Calculated properties

Within r2SCAN+SOC, the (110) surface of YPdAuIn (F-43m) (4.8 Å film) (remark: doubtful) is found to have a DOS within ~0.2 eV of EF of 0.568 states/eV per atom.

tetragonal TaNb4Mn5 (P4/mmm) was studied in HSE06 hybrid DFT, where its DOS within ~0.2 eV of EF equals 0.215 states/eV per atom.

The (110) surface of Cu4As (I4/m) (8.2 Å film) was studied in WC, where its DOS within ~0.2 eV of EF equals 0.355 states/eV per atom.

the orthorhombic ZrRh2(100) surface (Pnma) (8.3-Å-thick slab) was studied in HSEsol, where its DOS within ~0.2 eV of EF equals 0.448 states/eV per atom.

Within DFT-LDA, tetragonal FePt4 (I4/m) is found to have a DOS within ~0.2 eV of EF of 1.387 states/eV per atom, a spin polarization P close to the Fermi level of -11.79 % and a maximum site-projected spin moment of 2.958 μ_B.

the monoclinic Ni8Cu3(100) surface (C2/m) (7.5-Å-thick slab) was studied in DFT (PBEsol), where its DOS within ~0.2 eV of EF equals 1.540 states/eV per atom, its spin polarization P close to the Fermi level equals -76.37 % and its maximum site-projected spin moment equals 0.748 μ_B.

Within r2SCAN+SOC, the tetragonal Pt5PdCu4(101) surface (P4/mmm) (10.8-Å-thick slab) (remark: doubtful) is found to have a DOS within ~0.2 eV of EF of 1.051 states/eV per atom.

the orthorhombic manganese tetraboride(010) surface (Pnnm) (8.0-Å-thick slab) was studied in DFT (PBEsol), where its DOS within ~0.2 eV of EF equals 0.323 states/eV per atom, its spin polarization P close to the Fermi level equals 0.24 % and its maximum site-projected spin moment equals 0.224 μ_B.

Within HISS, a (0001)-oriented film of Mg2CuAl (approximately 13 Å thick, indexed in the ordered unit cell, with Zn on the outermost Mg sites) is found to have a DOS within ~0.2 eV of EF of 0.245 states/eV per atom.

the orthorhombic Ta2WMo2(010) surface (Fmm2) (9.1-Å-thick slab) was studied in optB88-vdW, where its DOS within ~0.2 eV of EF equals 0.796 states/eV per atom.

Within r2SCAN meta-GGA, the tetragonal Fe2CuAl3(110) surface (P4/mmm) (6.1-Å-thick slab) is found to have a DOS within ~0.2 eV of EF of 0.510 states/eV per atom, a spin polarization P close to the Fermi level of -46.84 % and a maximum site-projected spin moment of 2.533 μ_B.

the tetragonal MnFe2CoNi2(110) surface (P4mm) (3.5-Å-thick slab) was studied in HSE06 hybrid DFT, where its DOS within ~0.2 eV of EF equals 0.216 states/eV per atom, its spin polarization P close to the Fermi level equals 35.15 % and its maximum site-projected spin moment equals 4.174 μ_B.

the orthorhombic MoPt2Si2Ge(110) surface (Pmc21) (9.8-Å-thick slab) was studied in r2SCAN+D3(BJ)-ATM+SOC, where its DOS within ~0.2 eV of EF equals 0.367 states/eV per atom.

Within r2SCAN meta-GGA, the orthorhombic Cr6Rh5Pt(001) surface (Immm) (5.6-Å-thick slab) is found to have a DOS within ~0.2 eV of EF of 1.166 states/eV per atom, a spin polarization P close to the Fermi level of 41.40 % and a maximum site-projected spin moment of 3.450 μ_B.

The (110) surface of HfZrMoIr (F-43m) (4.6 Å film) was studied in DFT (PBEsol), where its DOS within ~0.2 eV of EF equals 1.013 states/eV per atom.

Within DFT-LDA, the (0001) surface of Mg3YSc3 (P63/m) (10.5 Å film) is found to have a DOS within ~0.2 eV of EF of 1.796 states/eV per atom.